DFT results

At the r²SCAN level, triclinic MgMn$_4$S$_6$ (magnesium manganese sulfide) [P$\bar{1}$, No. 2] shows a ρλ product along the least favorable axis of 450 ×10⁻¹⁶ Ω m².
According to r²SCAN, orthorhombic CaInGa$_6$ intermetallic [Pmm2, No. 25] has a ρλ product along the least favorable axis of 26.5 ×10⁻¹⁶ Ω m².
At the r²SCAN level, monoclinic Ba$_4$Sr$_3$Ca$_2$ intermetallic [C2/m, No. 12] shows a ρλ product along the least favorable axis of 80.8 ×10⁻¹⁶ Ω m².
At the r²SCAN level, tetragonal Sr$_2$Ir$_4$GaGe$_3$ (strontium iridium gallium germanide) [P$\bar{4}$m2, No. 115] shows a ρλ product along the least favorable axis of 35.2 ×10⁻¹⁶ Ω m².
According to r²SCAN, LaCu9Ag2 [R-3m] has a ρλ product along the least favorable axis of 16.8 ×10⁻¹⁶ Ω m².
At the r²SCAN level, trigonal Ti$_3$GaCN [P$\bar{3}$m1, No. 164] shows a ρλ product along the least favorable axis of 65.8 ×10⁻¹⁶ Ω m².
At the r²SCAN level, rhombohedral Ca$_2$YZn$_9$ intermetallic [R$\bar{3}$m, No. 166] shows a ρλ product along the least favorable axis of 14.9 ×10⁻¹⁶ Ω m².
According to r²SCAN, Sc2PdCu2 [P4/mbm] has a ρλ product along the least favorable axis of 12.4 ×10⁻¹⁶ Ω m².
According to r²SCAN, orthorhombic Sc$_5$Ga$_2$Bi$_2$ intermetallic [Cmce, No. 64] has a ρλ product along the least favorable axis of 196 ×10⁻¹⁶ Ω m² and a degree of transport spin polarisation of 55 %.
According to r2SCAN+rVV10, monoclinic Ge$_3$AsTe$_6$ [P2$_1$/m, No. 11] has a ρλ product along the least favorable axis of 102 ×10⁻¹⁶ Ω m².
At the r²SCAN level, Ta4Cr [I4/m] shows a ρλ product along the least favorable axis of 10.2 ×10⁻¹⁶ Ω m².
According to r²SCAN, monoclinic La$_3$Pd$_7$As$_4$ (lanthanum palladium arsenide) [C2/m, No. 12] has a ρλ product along the least favorable axis of 67.2 ×10⁻¹⁶ Ω m².
At the r²SCAN level, ZrNi4As2 [P42/mnm] shows a ρλ product along the least favorable axis of 17.0 ×10⁻¹⁶ Ω m² and a degree of transport spin polarisation of 14 %.
According to r²SCAN, orthorhombic ScPdAl$_2$ intermetallic [Cmcm, No. 63] has a ρλ product along the least favorable axis of 24.8 ×10⁻¹⁶ Ω m².
According to r²SCAN, monoclinic Pt₃ZnB [C2/m] has a ρλ product along the least favorable axis of 17.7 ×10⁻¹⁶ Ω m².
At the r²SCAN level, rhombohedral La$_2$RhAl$_3$ intermetallic [R$\bar{3}$m, No. 166] shows a ρλ product along the least favorable axis of 22.2 ×10⁻¹⁶ Ω m².